First-principles data

Y<sub>3</sub>GaTe<sub>2</sub> (Immm, no. 71) by r2SCAN+rVV10 -> compression modulus 63 GPa
TiCuZn<sub>6</sub> (P4/mmm, no. 123) by r2SCAN -> compression modulus 111 GPa
TlScTe2 (R-3m) by r2SCAN+rVV10 -> compression modulus 39 GPa
Rb<sub>2</sub>AgRhCl<sub>6</sub> (Fm-3m, no. 225) by r2SCAN+rVV10 -> compression modulus 41 GPa
La<sub>2</sub>ZnAl (P4/mmm, no. 123) by r2SCAN -> compression modulus 48 GPa
CsAg<sub>3</sub>SeS (P3m1, no. 156) by r2SCAN+rVV10 -> compression modulus 15 GPa
Y<sub>3</sub>RhAu<sub>2</sub>In<sub>3</sub> (P-62m, no. 189) by r2SCAN -> compression modulus 98 GPa
CoIr<sub>2</sub>Pt (P4mm, no. 99) by r2SCAN -> compression modulus 283 GPa